Calculated properties

| Compound | Space group | Case | Method | Remark | Result |
|---|---|---|---|---|---|
| germanium | - | substitutional Rh (RhGe), total magnetic moment 0 μB for q = +1 and 1 μB for q = 0 | HSE | - | trap level Et − Ev (0/+) 0.27 eV; donor ionization energy (0/+) 0.52 eV |
| 4H-silicon carbide | - | Ag dopant on a C site (AgC), at the 2b Wyckoff position with 4 Si nearest neighbours, average distance 1.88 Å | G0W0@r2SCAN + r2SCAN relaxation energies | less sure for a partly filled d or f shell; an unsure finite-size correction; the host's gap may be too narrow; not converged with the cell's size; not checked against measurements | trap level Et − Ev (2+/3+) 1.16 eV |
| α-Al2O3 | R-3c | Se on O's site, net spin 0 μB at charge +6 and 1 μB at charge +5 | DD-r2SCAN | it has rearranged away from the named sites; an unsure charge correction | trap level Et − Ev (5+/6+) 1.00 eV; trap depth Ec − Et (5+/6+) 9.15 eV |
| silicon | - | substitutional Fe (FeSi) | r2SCAN with HSE06 band edges | less sure for a partly filled d or f shell; this method missed its lab check | acceptor ionization energy (-/0) 0.79 eV; trap depth Ec − Et (-/0) 0.35 eV |
| monoclinic ordered Hf₀.₅Zr₀.₅O₂ | P2₁ | Na dopant on a Hf site (NaHf), ordered alloy | r2SCAN with HSE06 band edges | the host's gap may be too narrow; the carriers probably lie mostly on the host's atoms | acceptor ionization energy (-/0) 1.00 eV; trap depth Ec − Et (-/0) 4.71 eV; trap level Et − Ev (3-/-) 1.39 eV; trap depth Ec − Et (3-/-) 4.31 eV |
| tetragonal zirconium dioxide | - | Na dopant on a Zr site (NaZr) | HSE | the host's gap may be too narrow | trap level Et − Ev (2+/3+) 1.03 eV; trap depth Ec − Et (2+/3+) 4.71 eV |
| tetragonal PTO | - | Zr dopant on a Pb site (ZrPb) | DD-RSH-CAM | less sure for a partly filled d or f shell | trap level Et − Ev (+/2+) 2.73 eV; trap depth Ec − Et (+/2+) 1.15 eV |
| extra S atom at an in-layer interstitial site of free-standing ML 2H-WS₂ at 4% tensile biaxial strain | - | - | r2SCAN+rVV10 | the same atoms are lower as another defect; an unsure charge correction; such values missed their lab check | trap level Et − Ev (2-/0) 1.60 eV; trap depth Ec − Et (2-/0) -0.58 eV; CTL (0/-2) w.r.t. vacuum -4.09 eV |
| cubic dysprosia | Ia-3 | S dopant on an O site (SO) | DD-RSH-CAM | an unsure finite-size correction; the host's gap may be too wide; 4f levels left out | trap level Et − Ev (2+/6+) 1.97 eV; trap depth Ec − Et (2+/6+) 4.77 eV |
| gallium nitride | - | Au in an interstitial position (Auᵢ), total magnetization (μB): 0 for q = +1, 1 for q = 0, metastable minimum for q = +1 | r²SCAN | this method missed its lab check | trap level Et − Ev (0/+) 2.33 eV; donor ionization energy (0/+) 0.04 eV |
| β-Si3N4 | P63/m | Ag on Si's site, net spin 1 μB at charge -2 and 0 μB at charge -3 | DD-r2SCAN | - | trap level Et − Ev (3-/2-) 3.73 eV; trap depth Ec − Et (3-/2-) 3.22 eV |
| ceria (CeO2) | Fm-3m | Al on Ce's site | DD-RSH-CAM | r2SCAN misplaces the host's 4f levels; this method missed its lab check | trap level Et − Ev (2+/3+) 1.27 eV; trap depth Ec − Et (2+/3+) 3.87 eV; trap level Et − Ev (+/2+) 1.82 eV; trap depth Ec − Et (+/2+) 3.31 eV; trap level Et − Ev (-/+) 2.05 eV; trap depth Ec − Et (-/+) 3.09 eV |
| O substitutional at the Cl site of freestanding single-layer BiOCl | - | - | dielectric-dependent range-separated hybrid r2SCAN | the same atoms are lower as another defect; a charge is only barely stable; such values missed their lab check | trap level Et − Ev (+/2+) 1.16 eV; trap depth Ec − Et (+/2+) 3.77 eV; CTL (+2/+1) w.r.t. vacuum -7.65 eV; trap level Et − Ev (0/+) 1.25 eV; donor ionization energy (0/+) 3.68 eV; CTL (+1/0) w.r.t. vacuum -7.56 eV |
| CaF2 | Fm-3m | N on F's site | G0W0@r2SCAN + r2SCAN relaxation energies | an unsure finite-size correction; the carriers may be the host's own; a charge may not be stable; the host's gap may be too narrow; not converged with the cell's size; not checked against measurements | trap level Et − Ev (2+/3+) 2.63 eV |
| monoclinic IGZO | P2/m | Zn-vacancy pair (ZnGa–VO), no cation disorder, O site with first shell of 2 Ga + 2 Zn at mean distance 1.99 Å, net spin moment 1 μB in charge state 0 and 0 μB in charge state -1 | r²SCAN | one charge is never the lowest (negative U); one charge would lose its carrier to a band; this method missed its lab check | acceptor ionization energy (-/0) 1.88 eV; trap depth Ec − Et (-/0) -0.09 eV |
| aluminum antimonide | - | Ru dopant on an Al site (RuAl) | r2SCAN+rVV10 with HSE06 band edges | spin-orbit coupling matters here, and is left out; less sure for a partly filled d or f shell; a charge may not be stable | acceptor ionization energy (-/0) 1.26 eV; trap depth Ec − Et (-/0) 0.49 eV; trap level Et − Ev (2-/-) 1.35 eV; trap depth Ec − Et (2-/-) 0.41 eV |
| NH on S's site in free-standing monolayer 1T-SnS2 | - | - | rev-vdW-DF2 | such values missed their lab check | trap level Et − Ev (0/2+) -0.43 eV; trap depth Ec − Et (0/2+) 1.91 eV; CTL (+2/0) w.r.t. vacuum -7.37 eV |
| monoclinic ordered Ga₀.₁₂₅Al₀.₈₇₅N | Cm | Ru in an interstitial position (Ruᵢ), ordered alloy | G0W0@r2SCAN + r2SCAN relaxation energies | a lower state may be missing; less sure for a partly filled d or f shell; an unsure finite-size correction; a charge may not be stable; the host's gap may be too narrow; not converged with the cell's size; not checked against measurements | trap level Et − Ev (+/2+) 3.54 eV |
| MgO | Fm-3m | interstitial H next to interstitial H, in its lowest form at each charge | DD-r2SCAN | the pair may not be bound; not checked against measurements | trap level Et − Ev (2-/0) 7.32 eV; pressure dependence of the (0/-2) level above EV, d(ET − EV)/dP 32 meV/GPa; pressure coefficient of EC − ε(0/-2) 32 meV/GPa |
| cuprite (copper(I) oxide) | - | Zn dopant on a Cu site (ZnCu), ground-state structure at each charge state q | r²SCAN | one charge would lose its carrier to a band; not checked against measurements | acceptor ionization energy (-/0) 0.99 eV; pressure dependence of the (0/-1) level above EV, d(ET − EV)/dP 8 meV/GPa; pressure coefficient of EC − ε(0/-1) 11 meV/GPa |
| aluminum nitride | - | Re dopant on an Al site (ReAl), ground-state structure at each charge state q | HSE | not checked against measurements | trap level Et − Ev (+/2+) 2.31 eV; pressure dependence of the (+2/+1) level above EV, d(ET − EV)/dP -6 meV/GPa; pressure coefficient of EC − ε(+2/+1) 50 meV/GPa |
| monoclinic HfO2 | P21/c | interstitial Ru, net spin 1 μB at charge +1 and 0 μB at charge 0 | HISS | this method missed its lab check | trap level Et − Ev (0/+) 4.71 eV; donor ionization energy (0/+) 1.86 eV |
| B-tantala | - | Ru dopant on a Ta site (RuTa) | r2SCAN with HSE06 band edges | less sure for a partly filled d or f shell; the host's gap is unsure | trap level Et − Ev (3-/2-) 3.73 eV; trap depth Ec − Et (3-/2-) 1.01 eV |
| rhombohedral lithium niobate | R3c | In dopant on a Nb site (InNb) | r2SCAN with HSE06 band edges | a charge may not be stable; the host's gap is unsure; the carriers probably lie mostly on the host's atoms | trap level Et − Ev (2+/3+) 1.04 eV; trap depth Ec − Et (2+/3+) 3.99 eV |